Simulation summary

| Crystal | Space group | Case | Functional | Remark | ²⁹Si Fermi contact term [MHz] | A_dip(²⁹Si) (A∥ = A_iso + 2A_dip) [MHz] |
|---|---|---|---|---|---|---|
| 4H-SiC | P63mc | Tc on Si's site, 4H polytype, charge +1, spin 1, on the quasi-cubic site of Si, about C3v symmetry, nucleus: Si with 4 C at 1.87 to 1.91 Å, 3.09 Å from the atom with the most spin, mean of 3 alike | DD-PBE0 on HSE06 geometries | the isotropic part lacks core polarization | -23.0 | -2.21 |